Simulation summary

Within PET-OMat-S (machine-learned potential), a sheet of SnHf3Se2S6 (remark: doubtful: the cell and its end members may not have kept one structure) is found to have an alloy formation energy referenced to the corresponding Sn2SeS3 and Hf2SeS3 sheets of 34.12 meV per atom.